Computed values

Within rev-vdW-DF2, the sublimation Zn2(C14H25N2Si)2(Me)2(s) → Zn2(C14H25N2Si)2(Me)2(g) (C14H25N2Si has SMILES CC(C)C(C)(C)[Si](C)(C)[N-]Cc1ccccn1) (molecular crystal, space group P21/c, Z = 2 in the primitive cell) (remark: this method missed its lab check on differences between like compounds; this functional's sublimation energies depend on the pseudopotentials) is found to have an electronic sublimation energy (no vibrational corrections) of 204.3 kJ mol⁻¹, a ΔH_subl at 298 K (est., static energy less 2RT) of 199.3 kJ mol⁻¹, an energy cost of breaking up the lattice into free molecules without geometry relaxation of 220.9 kJ mol⁻¹ and an energy change upon gas-phase geometry optimization of a molecule extracted from the crystal of -16.6 kJ mol⁻¹. solid Hf(C5H4Me)2Cl2 (orthorhombic molecular crystal, Pnma (No. 62), Z = 4) was studied in PBE0-D4//rev-vdW-DF2 (remark: the same calculation in rev-vdW-DF2 missed its lab check on differences between like compounds), where its electronic sublimation energy (no vibrational corrections) equals 105.5 kJ mol⁻¹, its enthalpy change on sublimation at 298 K equals 100.2 kJ mol⁻¹ and its ΔE_disp (D4 part of the static sublimation energy) equals 101.2 kJ mol⁻¹. Within rev-vdW-DF2, the sublimation Al2(C3H7S)6(s) → Al2(C3H7S)6(g) (C3H7S has SMILES CC(C)[S-]) (molecular crystal, space group P-1, 1 formula unit per primitive cell, an ordered model of a disordered crystal) (remark: this method missed its lab check on differences between like compounds; this functional's sublimation energies depend on the pseudopotentials) is found to have an electronic sublimation energy (no vibrational corrections) of 168.2 kJ mol⁻¹, a ΔH_subl at 298 K (est., static energy less 2RT) of 163.3 kJ mol⁻¹, an energy cost of breaking up the lattice into free molecules without geometry relaxation of 179.6 kJ mol⁻¹ and an energy change upon gas-phase geometry optimization of a molecule extracted from the crystal of -11.4 kJ mol⁻¹. Within PBE0-D4//rev-vdW-DF2, the sublimation Ga3(NMe2)3H6(s) → Ga3(NMe2)3H6(g) (molecular crystal, space group P21/c, Z = 4 in the primitive cell) (remark: the same calculation in rev-vdW-DF2 missed its lab check on differences between like compounds) is found to have an electronic sublimation energy (no vibrational corrections) of 97.1 kJ mol⁻¹, an enthalpy change on sublimation at 298 K of 93.5 kJ mol⁻¹ and a ΔE_disp (D4 part of the static sublimation energy) of 93.4 kJ mol⁻¹. solid C6H20N4Si (SMILES CN(C)N[Si](C)(C)NN(C)C) (molecular crystal, space group P-1, 2 formula units per primitive cell) was studied in PBE0-D4//rev-vdW-DF2 (remark: the same calculation in rev-vdW-DF2 missed its lab check on differences between like compounds), where its electronic sublimation energy (no vibrational corrections) equals 81.9 kJ mol⁻¹, its enthalpy change on sublimation at 298 K equals 75.2 kJ mol⁻¹ and its ΔE_disp (D4 part of the static sublimation energy) equals 82.8 kJ mol⁻¹. Within PBE0-D4//rev-vdW-DF2, the sublimation 1/4 Nb4Cl16F4(s) → NbCl4F(g) (molecular crystal, space group P-1, 1 formula unit per primitive cell) (remark: the same calculation in rev-vdW-DF2 missed its lab check on differences between like compounds) is found to have an electronic sublimation energy (no vibrational corrections) of 85.6 kJ mol⁻¹ and an enthalpy change on sublimation at 298 K of 81.1 kJ mol⁻¹. the sublimation 1/2 In2(C7H8NO)2(Me)4(s) → InC9H14NO(g) (C7H8NO has SMILES CC([O-])c1ccccn1) (molecular solid in P2/c, primitive cell of 2 formula units, assumed to pack like the corresponding gallium compound) was studied in rev-vdW-DF2 (remark: this method missed its lab check on differences between like compounds; this functional's sublimation energies depend on the pseudopotentials), where its electronic sublimation energy (no vibrational corrections) equals 143.4 kJ mol⁻¹ and its ΔH_subl at 298 K (est., static energy less 2RT) equals 138.5 kJ mol⁻¹. Within r2SCAN-D4//rev-vdW-DF2, solid Sr(thd)2(thf)4 (molecular crystal, space group C2/c, 2 formula units per primitive cell) (remark: the same calculation in rev-vdW-DF2 missed its lab check on differences between like compounds) is found to have an electronic sublimation energy (no vibrational corrections) of 175.3 kJ mol⁻¹, a ΔH_subl at 298 K (est., static energy less 2RT) of 170.4 kJ mol⁻¹ and a ΔE_disp (D4 part of the static sublimation energy) of 127.4 kJ mol⁻¹. solid Zr(C8H13O3)4 (C8H13O3 has SMILES CC([O-])=CC(=O)OC(C)(C)C) (molecular crystal, space group I41/a, Z = 2 in the primitive cell) was studied in r2SCAN+rVV10//rev-vdW-DF2 (remark: the same calculation in rev-vdW-DF2 missed its lab check on differences between like compounds), where its electronic sublimation energy (no vibrational corrections) equals 207.5 kJ mol⁻¹ and its enthalpy change on sublimation at 298 K equals 203.2 kJ mol⁻¹. Within PBE0-D4//rev-vdW-DF2, Ti(NO3)4(s) (molecular crystal, space group P21/c, Z = 4 in the primitive cell) (remark: the same calculation in rev-vdW-DF2 missed its lab check on differences between like compounds) is found to have an electronic sublimation energy (no vibrational corrections) of 67.9 kJ mol⁻¹, an enthalpy change on sublimation at 298 K of 62.6 kJ mol⁻¹ and a ΔE_disp (D4 part of the static sublimation energy) of 74.2 kJ mol⁻¹. the sublimation 1/3 Al3(NMe2)3H6(s) → AlC2H8N(g) (molecular crystal, space group P21/c, 4 formula units per primitive cell) was studied in r2SCAN+rVV10//rev-vdW-DF2 (remark: the same calculation in rev-vdW-DF2 missed its lab check on differences between like compounds), where its electronic sublimation energy (no vibrational corrections) equals 167.6 kJ mol⁻¹ and its enthalpy change on sublimation at 298 K equals 160.8 kJ mol⁻¹. Within r2SCAN+rVV10//rev-vdW-DF2, Mn(CO)5Cl(s) (orthorhombic molecular crystal, Pnma (No. 62), Z = 4) (remark: the same calculation in rev-vdW-DF2 missed its lab check on differences between like compounds) is found to have an electronic sublimation energy (no vibrational corrections) of 95.7 kJ mol⁻¹ and an enthalpy change on sublimation at 298 K of 90.7 kJ mol⁻¹. Within r2SCAN-D4//rev-vdW-DF2, solid Ir(nbd)(C5H5) (molecular crystal, space group C2/c, 8 formula units per primitive cell, hypothetical packing copied from the Co analogue, an ordered model of a disordered crystal) (remark: the same calculation in rev-vdW-DF2 missed its lab check on differences between like compounds) is found to have an electronic sublimation energy (no vibrational corrections) of 89.9 kJ mol⁻¹, a ΔH_subl at 298 K (est., static energy less 2RT) of 84.9 kJ mol⁻¹ and a ΔE_disp (D4 part of the static sublimation energy) of 59.9 kJ mol⁻¹. solid Zn(C13H30N3S)2 (C13H30N3S has SMILES CC(C)(C)N=S(C)(=NC(C)(C)C)[N-]C(C)(C)C) (ordered representation of a disordered molecular crystal, in space group C2/c, primitive cell containing 2 formula units) was studied in rev-vdW-DF2 (remark: this method missed its lab check on differences between like compounds; this functional's sublimation energies depend on the pseudopotentials), where its electronic sublimation energy (no vibrational corrections) equals 157.5 kJ mol⁻¹, its ΔH_subl at 298 K (est., static energy less 2RT) equals 152.5 kJ mol⁻¹, its energy cost of breaking up the lattice into free molecules without geometry relaxation equals 172.4 kJ mol⁻¹ and its energy change upon gas-phase geometry optimization of a molecule extracted from the crystal equals -14.9 kJ mol⁻¹. solid Hf(NO3)4 (molecular crystal, space group P21/c, 4 formula units per primitive cell, hypothetical packing copied from the Ti analogue) was studied in PBE0-D4//rev-vdW-DF2 (remark: the same calculation in rev-vdW-DF2 missed its lab check on differences between like compounds), where its electronic sublimation energy (no vibrational corrections) equals 72.7 kJ mol⁻¹, its enthalpy change on sublimation at 298 K equals 67.3 kJ mol⁻¹ and its ΔE_disp (D4 part of the static sublimation energy) equals 76.2 kJ mol⁻¹. Sn(C14H22N2)(s) (molecular crystal, space group Cmcm, 2 formula units per primitive cell) was studied in r2SCAN-D4//rev-vdW-DF2 (remark: the same calculation in rev-vdW-DF2 missed its lab check on differences between like compounds), where its electronic sublimation energy (no vibrational corrections) equals 107.2 kJ mol⁻¹, its enthalpy change on sublimation at 298 K equals 104.2 kJ mol⁻¹ and its ΔE_disp (D4 part of the static sublimation energy) equals 71.7 kJ mol⁻¹. Within r2SCAN+rVV10//rev-vdW-DF2, solid C3H9B3Cl3N3 (SMILES CN1B(Cl)N(C)B(Cl)N(C)B1Cl) (molecular crystal, space group P-1, 4 formula units per primitive cell) (remark: the same calculation in rev-vdW-DF2 missed its lab check on differences between like compounds) is found to have an electronic sublimation energy (no vibrational corrections) of 102.5 kJ mol⁻¹ and an enthalpy change on sublimation at 298 K of 98.1 kJ mol⁻¹. Within r2SCAN+rVV10//rev-vdW-DF2, solid Sr(C9H23N3)(C2H12B2N)2 (C9H23N3 has SMILES CN(C)CCN(C)CCN(C)C, C2H12B2N has SMILES [BH3-][N+]([BH3-])(C)C) (molecular crystal, space group P21/c, 4 formula units per primitive cell, hypothetical packing copied from the Ba analogue) (remark: the same calculation in rev-vdW-DF2 missed its lab check on differences between like compounds) is found to have an electronic sublimation energy (no vibrational corrections) of 150.9 kJ mol⁻¹ and a ΔH_subl at 298 K (est., static energy less 2RT) of 146.0 kJ mol⁻¹. solid Zr(C6H7N2)2(NMe2)2 (C6H7N2 has SMILES CN=c1cccc[n-]1) (molecular crystal, space group Fdd2, 2 formula units per primitive cell, hypothetical packing copied from the Ti analogue) was studied in rev-vdW-DF2 (remark: this method missed its lab check on differences between like compounds; this functional's sublimation energies depend on the pseudopotentials), where its electronic sublimation energy (no vibrational corrections) equals 129.1 kJ mol⁻¹, its ΔH_subl at 298 K (est., static energy less 2RT) equals 124.1 kJ mol⁻¹, its energy cost of breaking up the lattice into free molecules without geometry relaxation equals 132.5 kJ mol⁻¹ and its energy change upon gas-phase geometry optimization of a molecule extracted from the crystal equals -3.4 kJ mol⁻¹. Within r2SCAN-D4//rev-vdW-DF2, Hf(C5H5)3(s) (molecular crystal, space group P63/m, Z = 2 in the primitive cell) (remark: the same calculation in rev-vdW-DF2 missed its lab check on differences between like compounds) is found to have an electronic sublimation energy (no vibrational corrections) of 108.8 kJ mol⁻¹, a ΔH_subl at 298 K (est., static energy less 2RT) of 103.9 kJ mol⁻¹ and a ΔE_disp (D4 part of the static sublimation energy) of 62.5 kJ mol⁻¹. solid Cu(C10H11O2)2 (C10H11O2 has SMILES CC(C)c1cccc([O-])c(=O)c1) (molecular crystal, space group P21/c, Z = 2 in the primitive cell) was studied in r2SCAN+rVV10//rev-vdW-DF2 (remark: the same calculation in rev-vdW-DF2 missed its lab check on differences between like compounds), where its electronic sublimation energy (no vibrational corrections) equals 186.9 kJ mol⁻¹ and its ΔH_subl at 298 K (est., static energy less 2RT) equals 181.9 kJ mol⁻¹. Within r2SCAN+rVV10//rev-vdW-DF2, Nb2Br10(s) → Nb2Br10(g) (P-1 phase, molecular solid, 1 formula unit in each primitive cell) (remark: the same calculation in rev-vdW-DF2 missed its lab check on differences between like compounds) is found to have an electronic sublimation energy (no vibrational corrections) of 148.9 kJ mol⁻¹ and an enthalpy change on sublimation at 298 K of 144.0 kJ mol⁻¹. Within PBE0-D4//rev-vdW-DF2, the sublimation Cu4(C3H5O2)4(s) → Cu4(C3H5O2)4(g) (C3H5O2 has SMILES CCC(=O)[O-]) (ordered representation of a disordered molecular crystal, in space group P-1, primitive cell containing 2 formula units) (remark: the same calculation in rev-vdW-DF2 missed its lab check on differences between like compounds; the crystal's bond lengths may be wrong, to judge by measurements) is found to have an electronic sublimation energy (no vibrational corrections) of 185.2 kJ mol⁻¹, a ΔH_subl at 298 K (est., static energy less 2RT) of 180.3 kJ mol⁻¹ and a ΔE_disp (D4 part of the static sublimation energy) of 194.7 kJ mol⁻¹. the sublimation 1/2 Ga2(OtBu)2(Me)2Cl2(s) → GaC5ClH12O(g) (molecular crystal, space group P21/c, Z = 2 in the primitive cell) was studied in r2SCAN-D4//rev-vdW-DF2 (remark: the same calculation in rev-vdW-DF2 missed its lab check on differences between like compounds), where its electronic sublimation energy (no vibrational corrections) equals 161.5 kJ mol⁻¹ and its ΔH_subl at 298 K (est., static energy less 2RT) equals 156.6 kJ mol⁻¹. solid Rh2(C14H18)(CO)4 (C14H18 has SMILES CC1=C(C)C2=C(C)C(C)=C(C)C2=C1C) (molecular crystal, space group P21/c, Z = 4 in the primitive cell) was studied in rev-vdW-DF2 (remark: this method missed its lab check on differences between like compounds; this functional's sublimation energies depend on the pseudopotentials), where its electronic sublimation energy (no vibrational corrections) equals 121.9 kJ mol⁻¹, its ΔH_subl at 298 K (est., static energy less 2RT) equals 117.0 kJ mol⁻¹, its energy cost of breaking up the lattice into free molecules without geometry relaxation equals 124.6 kJ mol⁻¹ and its energy change upon gas-phase geometry optimization of a molecule extracted from the crystal equals -2.7 kJ mol⁻¹. the sublimation 1/3 Cu3(C5HF6N2)3(s) → CuC5F6HN2(g) (C5HF6N2 has SMILES FC(F)(F)c1cc(C(F)(F)F)[n-]n1) (molecular crystal, space group P-1, Z = 2 in the primitive cell) was studied in r2SCAN-D4//rev-vdW-DF2 (remark: the same calculation in rev-vdW-DF2 missed its lab check on differences between like compounds), where its electronic sublimation energy (no vibrational corrections) equals 324.7 kJ mol⁻¹ and its enthalpy change on sublimation at 298 K equals 316.3 kJ mol⁻¹. solid Zr(C11H19NSi)Cl2 (C11H19NSi has SMILES CC(C)(C)[N-][Si](C)(C)c1ccc[cH-]1) (hypothetical molecular solid isotypic with the titanium analogue, ordered approximant of a disordered crystal, P-1, Z(primitive) = 2) was studied in r2SCAN-D4//rev-vdW-DF2 (remark: the same calculation in rev-vdW-DF2 missed its lab check on differences between like compounds), where its electronic sublimation energy (no vibrational corrections) equals 90.6 kJ mol⁻¹, its ΔH_subl at 298 K (est., static energy less 2RT) equals 85.7 kJ mol⁻¹ and its ΔE_disp (D4 part of the static sublimation energy) equals 58.5 kJ mol⁻¹. the sublimation 1/2 Ti2(C6H15NSi)2(NMe2)4(s) → TiC10H27N3Si(g) (C6H15NSi has SMILES CC(C)(C)[Si](C)(C)[N-2]) (molecular crystal, space group P21/c, Z = 2 in the primitive cell) was studied in r2SCAN-D4//rev-vdW-DF2 (remark: the same calculation in rev-vdW-DF2 missed its lab check on differences between like compounds), where its electronic sublimation energy (no vibrational corrections) equals 291.1 kJ mol⁻¹ and its enthalpy change on sublimation at 298 K equals 287.1 kJ mol⁻¹. solid Al2(tBu)4(N2H4)(N2H2) (molecular crystal, space group C2/c, Z = 2 in the primitive cell) was studied in r2SCAN-D4//rev-vdW-DF2 (remark: the same calculation in rev-vdW-DF2 missed its lab check on differences between like compounds), where its electronic sublimation energy (no vibrational corrections) equals 184.2 kJ mol⁻¹, its ΔH_subl at 298 K (est., static energy less 2RT) equals 179.2 kJ mol⁻¹ and its ΔE_disp (D4 part of the static sublimation energy) equals 83.9 kJ mol⁻¹. the sublimation Zr2(NMe2)6I2(s) → Zr2(NMe2)6I2(g) (molecular crystal, space group P-1, Z = 2 in the primitive cell) was studied in r2SCAN-D4//rev-vdW-DF2 (remark: the same calculation in rev-vdW-DF2 missed its lab check on differences between like compounds), where its electronic sublimation energy (no vibrational corrections) equals 140.9 kJ mol⁻¹, its ΔH_subl at 298 K (est., static energy less 2RT) equals 136.0 kJ mol⁻¹ and its ΔE_disp (D4 part of the static sublimation energy) equals 83.1 kJ mol⁻¹. solid W(C5H5)(CF3)(CO)3 (CF3 has SMILES F[C-](F)F) (molecular crystal, space group P1, 1 formula unit per primitive cell, hypothetical packing copied from the Mo analogue) was studied in r2SCAN-D4//rev-vdW-DF2 (remark: the same calculation in rev-vdW-DF2 missed its lab check on differences between like compounds), where its electronic sublimation energy (no vibrational corrections) equals 94.7 kJ mol⁻¹, its enthalpy change on sublimation at 298 K equals 89.7 kJ mol⁻¹ and its ΔE_disp (D4 part of the static sublimation energy) equals 48.5 kJ mol⁻¹. GeCl4(s) (molecular crystal, space group P21/c, Z = 4 in the primitive cell) was studied in r2SCAN+rVV10//rev-vdW-DF2 (remark: the same calculation in rev-vdW-DF2 missed its lab check on differences between like compounds), where its electronic sublimation energy (no vibrational corrections) equals 51.2 kJ mol⁻¹ and its enthalpy change on sublimation at 298 K equals 46.2 kJ mol⁻¹.